DFT results

Co₂Sn₂Si in #164
functional: LDA
formation energy: -0.1 eV/atom

CoPt₃Si₈ in #65
functional: SOGGA
formation energy: -0.6 eV/atom

Nb₃Ir in #223
functional: LAK
remark: doubtful: it includes the strain energy of another functional's geometry
formation energy: -0.5 eV/atom

Co₃RhFe₂Ga₂ in #69
functional: r²SCAN
formation energy: -0.3 eV/atom

CaAlGa₃ in #119
functional: WC
formation energy: -0.4 eV/atom

SrPtP₂ in #10
functional: PET-OMAD-S (machine-learned potential)
formation energy: -0.9 eV/atom

HfV₃Ru₄ in #123
functional: r²SCAN
remark: doubtful
formation energy: -0.4 eV/atom

RaBaSe2 in R-3m
functional: HSE06
formation energy: -2.2 eV/atom

TaSn₃S₄Se₄ in #156
functional: SevenNet-0 (machine-learned potential)
remark: doubtful: it includes the strain energy of another functional's geometry
formation energy: -0.5 eV/atom

LaScCu₂O₄ in #164
functional: SevenNet-l3i5+D3(BJ) (machine-learned potential)
formation energy: -2.2 eV/atom

ordered In₀.₈Ga₀.₂P₀.₈As₀.₂ in #44
functional: SOGGA
formation energy: -0.2 eV/atom

YPb2NbO6 in C2/m
functional: LDA
formation energy: -2.6 eV/atom

MoRhCu₄ in #216
functional: r²SCAN
formation energy: 0.1 eV/atom

In3P2N in P3m1
functional: r²SCAN
formation energy: -0.1 eV/atom

PbGe₃Si₈ in #156
functional: PET-OMAD-S (machine-learned potential)
formation energy: 0.1 eV/atom

Mn₂RhGe in #123
functional: r²SCAN
formation energy: -0.3 eV/atom

Sc₂S in #186
functional: r2SCAN+D3(BJ)-ATM
formation energy: -1.5 eV/atom

Sc₂ZnO₄ in #160
functional: PBEsol
formation energy: -2.9 eV/atom

TiIrAl₅ in #123
functional: SCAN
formation energy: -0.6 eV/atom

ScHf2Rh3 in P4/mmm
functional: PBEsol
formation energy: -0.9 eV/atom

YPd₆Zn in #123
functional: HSE06
remark: doubtful: it includes the strain energy of another functional's geometry
formation energy: -0.7 eV/atom

ordered In₀.₅Ga₀.₅P₀.₅As₀.₅ in #25
functional: r²SCAN
formation energy: -0.4 eV/atom

CuIn₂BiSe₂ in #119
functional: r²SCAN
formation energy: -0.3 eV/atom

Li₂MgHfSe₄ in #10
functional: r²SCAN
formation energy: -1.5 eV/atom